DFT results

## VZnGa2 (I-4m2)
DFT (LDA) results
density of states within about 0.2 eV of the Fermi level: 0.477 states/eV per atom
mean Fermi velocity: 3.734 10⁵ m/s

## monoclinic NbTe2 (C2/m), (100) plane strained biaxially by -1.5%, remaining dimensions unchanged
HLE17 results
density of states within about 0.2 eV of the Fermi level: 0.458 states/eV per atom